First-principles data

Task: estimate the DFT (PBEsol) result for interstitial B at the Σ5 (210)[001] symmetric tilt grain boundary in CsCl-type NiAl (one B atom per 0.37 nm² of boundary, pulled along its normal at 0 K with the lateral lattice held, 88-site bicrystal 5.7 Å across at its narrowest with boundaries 14 Å apart, strain counted from the clean bicrystal's length, tension positive) (remark: not fully relaxed).
Answer: normal stress (at 15.75% strain) 13.9 GPa, normal stress (at 16.5% strain) 13.5 GPa, normal stress (at 18% strain) 11.9 GPa, normal stress (at 21% strain) 12.2 GPa and normal stress (at 24% strain) 11.1 GPa

Q: What does r²SCAN on HSE06 geometries give for the complex formed by a F interstitial and a Li-on-Ga substitution in wurtzite gallium mononitride in P6_3mc (charge -2, spin 1/2, about Cs symmetry, nucleus: N with 4 Ga at 1.93 to 1.97 Å, 2.76 Å from the atom with the most spin)?
A: The quadrupole coupling eQVzz/h of ¹⁴N is 0.19 MHz and the net spin on the atom (in its Voronoi cell) is 0.071 electrons.

Q: What does DFT (r2SCAN) give for a Mg-on-La substitution in hexagonal lanthanum sesquioxide in P-3m1?
A: The distance from the Mg atom to its nearest neighbour, O (charge +1) is 1.97 Å, the displacement of the Mg atom from the lattice site (charge +1) is 0.51 Å, the distance from the Mg atom to its nearest neighbour, O (charge -1) is 2.01 Å and the displacement of the Mg atom from the lattice site (charge -1) is 0.66 Å.

Task: estimate the PBEsol at r²SCAN's lattice result for a vacancy of As next to interstitial H in cubic BAs in F-43m (charge +1, C3v symmetry, local vibrational mode: the 2nd highest of 3 found about its light atoms, a bend or wag of H across its bond to B, 2-fold degenerate).
Answer: harmonic wavenumber (64-site cell, one k-point) 801 cm-1

Task: estimate the rev-vdW-DF2 result for a single Sn adatom on TiN(111), with a full layer of NH in the places of the next N (remark: the same calculation in r2SCAN+rVV10 missed its lab check on barriers; an idealized termination).
Answer: hopping diffusion barrier in the easiest direction 0.495 eV

Task: estimate the binary-encounter-Bethe (BEB) theory on G0W0 levels//ωB97X-D3(BJ) result for gaseous TaO2 (name: tantalum dioxide) (remark: not checked against measurements).
Answer: peak total electron-impact ionization cross section 8.41 Å² and electron energy at the peak of the ionization cross section 80 eV

Task: estimate the ωB97X-D3(BJ) result for an intermediate of the gas-phase ligand exchange Ni(acac)2 + Al(CH3)3 → Ni(acac)(CH3) + Al(acac)(CH3)2 (triplet, with both the old and the new bonds; acac: acetylacetonate).
Answer: Al-O distance (bond that the reaction forms) 1.88 Å and Al-O Mayer bond order (bond that the reaction forms) 0.50

Task: estimate the LDA on r²SCAN+rVV10 geometries result for a free-standing (100) film of 5 cation layers cut from antipolar orthorhombic (Pbca) Hf0.5Zr0.5O2 (indexed on a 10.0 × 5.2 × 5.1 Å cell, Hf and Zr in alternate planes, bare) (remark: not checked against measurements; it may have no barrier to the lower form; only metastable).
Answer: surface energy (mean of both faces) 2.2 J/m², energy relative to the bulk monoclinic (P21/c) phase 749.7 meV per cation and magnitude of the difference between its faces' vacuum levels 0.30 eV

Q: What does LAK on r²SCAN geometries give for an In atom (bonded to 4 O at 2.04 to 2.10 Å) in a-In–Ga–Zn–O with cation ratio In:Ga:Zn = 2:1:2 (defect-free, quenched sample 5) (remark: such values missed their lab check, which had only other elements; a learned potential made the glass; the sign means little, as η is near 1)?
A: The quadrupole coupling C_Q of ¹¹⁵In is -155 MHz.

Q: What does harmonic transition-state theory on RPBE//rev-vdW-DF2 give for the reaction HCOOH* → COOH* + H* on Ru(0001) precovered with 2.0 CH2CHCHCH2 per nm² (1.02 nm² cell)?
A: The log10 of the forward rate constant in s⁻¹ (200 °C) is 7.1, the log10 of the forward rate constant in s⁻¹ (300 °C) is 8.0, the log10 of the forward rate constant in s⁻¹ (400 °C) is 8.7 and the log10 of the backward rate constant in s⁻¹ (300 °C, per site at unit coverages) is 1.1.

Q: What does RPBE//rev-vdW-DF2 give for the dissociation of adsorbed C2H2 into adsorbed CHC and adsorbed H on the Si-terminated (021) surface of ZrSi2 (c < a < b setting)?
A: The activation barrier from the adsorbed reactant is 0.99 eV and the energy of the transition state relative to the gas-phase reactant is -0.90 eV.

Task: estimate the transition-state theory on RPBE with r²SCAN+rVV10's prefactor result for an individual Ni adatom on Cu(110) at +1.5% (tensile) in-plane biaxial strain (remark: not checked against measurements; the adatom is metastable, as it's lower once it enters or rearranges the surface; the prefactor is assumed, and may be tenfold off).
Answer: rate per path of exchange with a surface atom (25 °C) 1.2e+07 s⁻¹, rate per path of exchange with a surface atom (100 °C) 1.4e+08 s⁻¹, rate per path of exchange with a surface atom (250 °C) 2.4e+09 s⁻¹ and rate per path of exchange with a surface atom (400 °C) 1.2e+10 s⁻¹

Q: What does rev-vdW-DF2 give for an α-In2Se3-like In2S3 homobilayer in AcBbA BcCaB registry (bottom layer tetrahedral side up, top layer tetrahedral side down) (at -4% biaxial strain, sites lettered from the bottom, anions in capitals) (remark: not checked against measurements; a layer's own planes slip at some shifts, so it may keep its form only by symmetry)?
A: The interlayer spacing between the facing atomic planes is 3.017 Å, the electrostatic potential step (vacuum above minus below) is -5.3 mV, the interlayer shear mode of rigid layers is 13.1 cm-1, the interlayer breathing mode of rigid layers is 24.8 cm-1 and the mean electrostatic potential at the upper layer's atoms minus the lower's is -5.6 mV.

Task: estimate the rev-vdW-DF2 result for a parallel bilayer of WSi2N4 in AbBcBbA BcCaCcB stacking (at +2% biaxial strain, sites lettered from the bottom, anions in capitals) (remark: not checked against measurements).
Answer: interlayer spacing between the facing atomic planes 2.986 Å, electrostatic potential step (vacuum above minus below) 175.5 mV, interlayer shear mode of rigid layers 16.0 cm-1, interlayer breathing mode of rigid layers 27.5 cm-1 and mean electrostatic potential at the upper layer's atoms minus the lower's 171.3 mV

Task: estimate the harmonic transition-state theory on optB88-vdW//rev-vdW-DF2 result for the dissociation of adsorbed Ti(CH3)Cl3 into adsorbed TiCl3 and CH3 on Al-terminated Al3Ti(110) with 17.1 preadsorbed H atoms per nm² (1.4 nm² cell) (remark: the same calculation in rev-vdW-DF2 missed its lab check on clean surfaces' barriers; the saddle has no imaginary mode on a rigid slab; the layer rearranges into a higher form than its reference, and a lower one may exist; the search may have missed a lower arrangement of the layer; any barrier to entering the layer is left out; may be too fast, as any rise to the separated fragments isn't counted).
Answer: log10 of the reaction probability per collision from the gas (300 °C, if the layer doesn't block it) 0.0

Q: What does r²SCAN+rVV10 give for the band of the N-H stretch of hydrogen-bonded NH bonded to two Si (one mode per cell) at the reacting site after the step N-H* + Si(nPr)(OMe)3 → N-Si(nPr)(OMe)2* + MeOH on β-Si3N4(0001) covered with NH2 (6.0 nm⁻²) and NH (6.0 nm⁻²) (1.5 nm² cell) (remark: such values missed their lab check in r2SCAN+rVV10; the product may have lower forms)?
A: The harmonic wavenumber is 3281 cm-1 and the harmonic wavenumber with D in place of H is 2396 cm-1.